First-principles data

| Compound | Space group | Method | Calculated band gap Eg [eV] |
|---|---|---|---|
| rhombohedral intermetallic Ir4Ni | R-3m | MS-B86bl | 0.0 |
| cubic intermetallic LiScPdSn | F-43m | HISS+SOC | 0.6 |